Computed values

LaFe2Ga [Pmma] by r2SCAN with spin–orbit coupling -> lanthanum orbital moment m_orb for S ∥ c -0.009 μ_B, gallium orbital moment m_orb for S ∥ c -0.002 μ_B, La orbital moment for magnetization along the a axis -0.010 μ_B, Ga orbital moment for magnetization along the a axis -0.003 μ_B
NaMnSeS [Pmmn] by r2SCAN with spin–orbit coupling -> orbital contribution to the Mn magnetic moment with spins oriented along [0.08 1 0] 0.009 μ_B, manganese orbital moment m_orb for S ∥ c 0.012 μ_B
Co2ZnGe [P4/mmm] by r2SCAN with spin–orbit coupling -> Co orbital moment for magnetization along the b axis 0.029 μ_B
MoMnP [Pnma] by r2SCAN with spin–orbit coupling -> molybdenum orbital moment m_orb for S ∥ c -0.008 μ_B, manganese orbital moment m_orb for S ∥ c 0.030 μ_B, Mo orbital moment for magnetization along the b axis 0.000 μ_B, Mn orbital moment for magnetization along the b axis 0.040 μ_B
Cu2FeInS4 [I-42m] by r2SCAN with spin–orbit coupling -> orbital contribution to the Cu magnetic moment with spins oriented along [0 1 0.41] 0.004 μ_B, orbital contribution to the Fe magnetic moment with spins oriented along [0 1 0.41] 0.041 μ_B, Fe orbital moment for magnetization along the a axis 0.040 μ_B
Fe2Ni9Al [P4/mmm] by r2SCAN with spin–orbit coupling -> iron orbital moment m_orb for S ∥ c 0.051 μ_B, Fe orbital moment for magnetization along the a axis 0.049 μ_B
ScTi2In4 [I4/mmm] by r2SCAN with spin–orbit coupling -> titanium orbital moment m_orb for S ∥ c -0.029 μ_B, Ti orbital moment for magnetization along the a axis -0.028 μ_B
YSc3Fe8 [R3m] by r2SCAN with spin–orbit coupling -> yttrium orbital moment m_orb for S ∥ c -0.007 μ_B, Y orbital moment for magnetization along the a axis -0.007 μ_B
LaFeNi3Cu [P-6m2] by r2SCAN with spin–orbit coupling -> lanthanum orbital moment m_orb for S ∥ c -0.010 μ_B, iron orbital moment m_orb for S ∥ c 0.039 μ_B, La orbital moment for magnetization along the a axis -0.006 μ_B, Fe orbital moment for magnetization along the a axis 0.055 μ_B
Mg3CrRh4 [P4/mmm] by r2SCAN with spin–orbit coupling -> chromium orbital moment m_orb for S ∥ c 0.006 μ_B, Cr orbital moment for magnetization along the a axis 0.004 μ_B
TiFeNiPt [Pmmm] by r2SCAN with spin–orbit coupling -> Ni orbital moment for magnetization along the b axis 0.009 μ_B
RbSrMnBr5 [C2/c] by r2SCAN with spin–orbit coupling -> orbital contribution to the Mn magnetic moment with spins oriented along [1 0 0.29] 0.014 μ_B, Mn orbital moment for magnetization along the b axis 0.012 μ_B
Y2CoAl3 [P63/mmc] by r2SCAN with spin–orbit coupling -> yttrium orbital moment m_orb for S ∥ c -0.002 μ_B, Y orbital moment for magnetization along the a axis 0.002 μ_B
Mn6CoIr [Amm2] by r2SCAN with spin–orbit coupling -> Ir orbital moment for magnetization along the a axis 0.024 μ_B, iridium orbital moment m_orb for S ∥ c 0.026 μ_B
NiPd14Cu [Amm2] by r2SCAN with spin–orbit coupling -> nickel orbital moment m_orb for S ∥ c 0.075 μ_B, Ni orbital moment for magnetization along the b axis 0.077 μ_B
Ti4MnRu3 [P4/mmm] by r2SCAN with spin–orbit coupling -> manganese orbital moment m_orb for S ∥ c 0.012 μ_B, Mn orbital moment for magnetization along the a axis 0.014 μ_B